reaction TiCpCl* → TiCl* + (Cp)* on Si-terminated C54-TiSi2(111); rev-vdW-DF2 (remark: this method missed its lab check; the saddle is mainly another motion than the bond's breaking); activation energy (E_a) relative to the adsorbed reactant state: 1.30 eV